First-principles data

r2SCAN+rVV10 predicts that P21/c HfO₂ with 50% of the cations replaced by Zr (cell and ions relaxed to zero stress, single Hf₁₆Zr₁₆O₆₄ SQS cell) has a mean static k value at fixed strain of 18.5, a smallest principal component of the clamped static dielectric tensor of 15.1, an intermediate principal component of the static permittivity tensor (clamped) of 19.3 and a largest principal static dielectric constant at fixed strain of 21.1. r²SCAN gives the (413) twin boundary in C11b WSi₂ (remark: not checked against measurements) a grain boundary energy of 2.261 J m⁻² and an excess volume per unit area of 0.20 Å. RPBE at r2SCAN's lattice predicts that B on Si's site next to Cl on C's site in 4H-SiC (space group P63mc) (4H polytype, charge +2, Cs symmetry, atom: the defect's B, with 3 C as neighbours) has an Einstein frequency along the stiffest axis (all other atoms fixed) of 753 1/cm. r2SCAN+rVV10//rev-vdW-DF2 predicts that CH3I adsorbed on Al/Sc-terminated Al3Sc(111) (remark: the same calculation in rev-vdW-DF2 missed its lab check on binding energies) has a harmonic-oscillator adsorption free energy at 10 Pa, 200 °C of 0.32 eV, a harmonic-oscillator adsorption free energy at 10 Pa, 300 °C of 0.54 eV and a harmonic-oscillator adsorption free energy at 10 Pa, 400 °C of 0.75 eV. transition-state theory on optB88-vdW//r2SCAN+rVV10 predicts that butylamine adsorbed on amorphous SiO2 with 4.1 OH per nm² (1.45 nm² cell) (remark: not checked against measurements; one patch of a glass that a learned potential made; the slab has a lower form) has an Arrhenius activation energy for molecular desorption (250 °C) of 1.44 eV, a base-10 logarithm of the rate constant for desorption of the intact molecule in s⁻¹ at 150 °C of 1.1, a base-10 logarithm of the rate constant for desorption of the intact molecule in s⁻¹ at 250 °C of 4.4, a base-10 logarithm of the rate constant for desorption of the intact molecule in s⁻¹ at 350 °C of 6.6 and a base-10 logarithm of the rate constant for desorption of the intact molecule in s⁻¹ at 450 °C of 8.2. HSE06-D3//r2SCAN+rVV10 gives HF on clean β-Si₃N₄(0001) (coverage 0.67 per nm², reacted: split into F (on Si) and H (on N), 1 F-H bond opened) (remark: not checked against measurements; the surface is metastable, as it has a lower form) a reactive adsorption energy from the gas (negative if exothermic) of -4.15 eV. r2SCAN+rVV10 gives one H2O molecule in CH₂-bridged OSG (SiCOH) with CH₂ at 25% of the bridging sites (modeled as Si₃₂C₁₆O₄₈H₃₂) (remark: not checked against measurements; the glass is a bond-switching model) a median activation energy of permeability for 5 model cells (peak of the lowest-barrier path across the glass, gas-phase reference) of 0.00 eV, a permeation barrier including zero-point energy, from the gas phase to the top of the easiest path through the glass (median over 5 cells) of 0.09 eV, a migration barrier from the lowest-energy site to the highest saddle point on the most favorable path through the glass, median across 5 simulation cells of 0.53 eV and a ZPVE-corrected diffusion energy barrier (top of the easiest percolation path through the glass, lowest-energy site taken as zero, median over 5 cells) of 0.53 eV. rev-vdW-DF2//r2SCAN+rVV10 gives the reaction Ti(NMe2)4 → Ti(NMe2)3* + NMe2* (Ti(NMe2)4 = tetrakis(dimethylamido)titanium) on clean W(110) surface (1.13 nm² supercell) (remark: r2SCAN+rVV10 missed its lab check on barriers) an activation energy from the adsorbed state of 0.53 eV and an energy of the transition state with respect to the separated reactants of -2.76 eV. PBE0-D3(BJ) gives the gas-phase reaction BBr3(AsH3) → BBr3 + AsH3 (remark: this method missed its lab check) a bond dissociation enthalpy at 298 K of 23.3 kJ/mol and a ΔS_rxn at 298 K and 1 bar of 149 J/(mol K). HISS gives H at an interstitial site in amorphous Ga-Zn oxide (Ga:Zn = 5:1 at. ratio) (174-atom model no. 3) (remark: a learned potential made the glass; not checked against measurements) a thermodynamic transition level (+1/-1) below EC (most favorable site per charge state, only hydride configurations at q = -1) of 0.21 eV and an EC − ε(+1/-1) with each charge state at its lowest-energy site of 0.21 eV. r²SCAN gives a substitutional chlorine impurity (Cl_O) in an amorphous oxide of In and Ga in the atomic ratio 1:5 (at an O site with original Ga–O bond lengths of 1.83, 1.95 and 1.95 Å, EF at the CBM, referenced to ½Cl₂ and ½O₂) (remark: a learned potential made the glass; not checked against measurements; one site in one model) a formation energy in charge state +1 of 1.88 eV. HSE06 on r2SCAN geometries gives an In atom (bonded to 5 O at 2.06 to 2.37 Å) in amorphous In-Ga oxide (In:Ga = 1:1) (defect-free, quenched sample 4) (remark: such values missed their lab check, which had only other elements; a learned potential made the glass) a nuclear quadrupole interaction constant C_Q(¹¹⁵In) of 214 MHz.